compound; system; theory; remark; result
Se substituted for the threefold-coordinated N of a dangling bond backed by three Ga, near the interface of Si3N4 with the polar faces of GaN; 1.1 Å inside GaN from interface 2, Si3N4/GaN on the (000-1) N face; HISS; "one site in one model; a metastable level in HSE06; the defect moves or rebonds away from this site; the carrier is trapped on other atoms nearby; its depth differs with its charge; the same calculation in HSE06 missed its lab check"; (+2/+1) charge transition level above the VBM of GaN 1.84 eV
gallium on the aluminum site near the Al2O3/GaN(0001) interface; 4.8 Å from the Ga-face GaN (0001) interface (interface 1) into the amorphous Al2O3, bonded to 4 O; TASK; "one site in one model; a metastable level in HSE06; the same calculation in HSE06 missed its lab check"; (-1/-2) charge transition level above the VBM of GaN 2.95 eV
V_O near the SiO2/GaN(1-100) interface; at a depth of 0.7 Å in amorphous SiO2 from interface 1, with 1 Ga and 1 Si nearest neighbors; r2SCAN; "one site in one model; the same calculation in HSE06 missed its lab check"; (+1/0) charge transition level above the VBM of GaN 0.67 eV
H interstitial near the HfO2/GaN(0001) interface; in GaN, 0.1 Å from interface 2 on its N face (000-1) facing HfO2, relaxed with 1 N bond(s) at charge +1 and 2 Hf bond(s) at charge -1; HISS; "one site in one model; the same calculation in HSE06 missed its lab check"; (+1/-1) charge transition level above the VBM of GaN 3.37 eV
Ga vacancy near the Al2SiO5/GaN(0001) interface; GaN (0001) Ga-face against Al2SiO5, interface 1, 3.5 Å into GaN, site bonded to 4 N; r2SCAN; "one site in one model; the same calculation in HSE06 missed its lab check"; (-2/-3) charge transition level above the VBM of GaN 1.93 eV